DFT results

[PET-OMAD-S (machine-learned potential)] Hf5TiS6 (P-62m): formation energy per atom = -1.7 eV/atom